{"formula": "tetragonal HfTeF2", "sg": "P4/mmm, tetragonal", "case": "(001) in-plane biaxial strain of -1%", "xc": "DFT (PBEsol)", "E_strained − E_unstrained [meV per atom]": 4.057, "mean in-plane stress (negative in compression) [GPa]": -2.552}